barium zinc aluminum silicide BaZnAlSi2 (space group I-4m2) by r2SCAN -> formation enthalpy -0.29 eV per atom